- monoclinic lithium bismuth zinc oxide (Li3BiZn2O6) (space group C2/m, #12): r²SCAN mean electron effective mass 0.51 m_e
- orthorhombic CsPbPS4 (space group Pnma, #62): r2SCAN+rVV10 mean electron effective mass 0.81 m_e
- orthorhombic lithium yttrium oxide (LiYO2) (space group Pnma, #62): r²SCAN mean electron effective mass 1.10 m_e
- TiV15O24 (space group P1): r2SCAN+U mean electron effective mass 9.60 m_e
- orthorhombic magnesium telluride (MgTe2) (space group Pnnm, #58): r2SCAN+rVV10 mean electron effective mass 0.44 m_e
- CaCu2O4 (space group Pmna): r²SCAN mean electron effective mass 1.60 m_e
- SrYO(BO3) (space group Pnma): r²SCAN mean electron effective mass 0.57 m_e
- Na2GeO2(OH)2·5H2O (space group P21): r2SCAN+rVV10 mean electron effective mass 0.54 m_e
- SrPdF4 (space group I4/mcm): r²SCAN mean electron effective mass 2.20 m_e
- rhombohedral gallium telluride (GaTe) (space group R-3m, #166): r2SCAN+rVV10 mean electron effective mass 0.25 m_e
- C20H22AuF6N2O6Sb (space group P-1): r2SCAN+rVV10 mean electron effective mass 2.60 m_e
- monoclinic copper vanadium oxide (Cu2V2O7) (space group C2/m, #12): r²SCAN mean electron effective mass 2.90 m_e
- orthorhombic rubidium cadmium indium fluoride (RbCdInF6) (space group Imma, #74): r²SCAN mean electron effective mass 0.55 m_e
- monoclinic sodium yttrium plutonium telluride (Na3YPu2Te6) (space group C2/m, #12): r2SCAN+rVV10 mean electron effective mass 31.00 m_e
- monoclinic PtSeO3 (space group C2/m, #12): r2SCAN+rVV10 mean electron effective mass 1.20 m_e
- triclinic C11H10Cu2I2N2S (space group P-1, #2): r2SCAN+rVV10 mean electron effective mass 2.30 m_e
- Zn6O(BO3)3(OH) (space group R3c): r²SCAN mean electron effective mass 0.45 m_e
- VCoCuGa (space group F-43m): r²SCAN mean electron effective mass 0.95 m_e
- C10H12CdN4O4 (space group P-1): r2SCAN+rVV10 mean electron effective mass 4.20 m_e
- Cs2CuPS4 (space group Fddd): r2SCAN+rVV10 mean electron effective mass 0.84 m_e
- orthorhombic bismuth mercury indium sulfide (BiHgInS4) (space group Imma, #74): r2SCAN+rVV10 mean electron effective mass 0.25 m_e
- rhombohedral scandium chromium nitride (ScCrN2) (space group R-3m, #166): r²SCAN mean electron effective mass 2.20 m_e
- trigonal Dy2O2(CN2) (space group P-3m1, #164): r²SCAN mean electron effective mass 0.74 m_e
- monoclinic iron oxide (FeO) (space group C2/c, #15): r2SCAN+U mean electron effective mass 0.34 m_e